Simulation summary

At the HSE06 level, KPbSbBr6 (P-31c, No. 163) shows a computed smallest direct band-gap energy Eg,dir of 3.44 eV, a computed Eg (with SOC) of 3.09 eV and a computed lowest direct energy gap with spin–orbit effects of 3.09 eV.
According to r2SCAN, Sr4Rh (Fdd2) has a Sr 4d partial density of states at the Fermi level per eV per Sr atom of 0.55 and a Rh 4d partial density of states at the Fermi level per eV per Rh atom of 0.13.